r2SCAN, Reuss's bound, as under hydrostatic pressure run on CaTiSiO5 in C2/c finished: bulk modulus = 131 GPa [expt.: bulk modulus = 131.4 GPa (titanite A2/a, isothermal, high-pressure A2/a phase, fit to data above 3.6 GPa, K' fixed at 4, high-pressure X-ray diffraction)]